1. GeSnO3 (Amm2): PBEsol direction-averaged hole mass mh (harmonic mean) 1.762 m_e
2. Sr2HfZrO6 (No. 124): PBEsol (remark: doubtful) direction-averaged hole mass mh (harmonic mean) 2.574 m_e
3. Hf3SnO8 (No. 115), pressurized to 6 GPa: PBEsol direction-averaged hole mass mh (harmonic mean) 1.468 m_e
4. Al2YScO6 (No. 156): PBE direction-averaged hole mass mh (harmonic mean) 1.294 m_e
5. LiAsO3 (No. 167), (0001)-plane biaxial strain: +1.5%: GLLB-SC (remark: doubtful) direction-averaged hole mass mh (harmonic mean) 2.096 m_e
6. BaSrHfZrO6 (No. 47), applied [001]–[010] shear of +1.5%: PBE (remark: doubtful: the cells may differ in a second way, such as a distortion that only some of them made, so their differences needn't come from the stated change) direction-averaged hole mass mh (harmonic mean) 1.189 m_e
7. LiNbO2 (No. 194), -1.2% [0001] uniaxial strain: LDA direction-averaged hole mass mh (harmonic mean) 0.602 m_e
8. Cd3ZnSe4 (No. 156), applied [11-20]–[1-100] shear of +1.5%: GLLB-SC direction-averaged hole mass mh (harmonic mean) 0.319 m_e
9. WMoSe4 (P-6m2), -1% biaxial strain in the (0001) plane: LDA direction-averaged hole mass mh (harmonic mean) 0.971 m_e, strain energy 3.238 meV per atom, mean biaxial stress (tension positive) -2.556 GPa
10. K2MgHfO4 (No. 12), -1% [001] uniaxial strain: PBE (remark: doubtful) direction-averaged hole mass mh (harmonic mean) 2.041 m_e
11. Ga5AlAs6 (No. 8), +1.6% [001] uniaxial strain: LDA (remark: doubtful: the gap is so narrow that the bands may be inverted) direction-averaged hole mass mh (harmonic mean) 0.050 m_e
12. LaScSi2O7 (No. 5), pressurized to 16 GPa: PBE (remark: doubtful) direction-averaged hole mass mh (harmonic mean) 1.716 m_e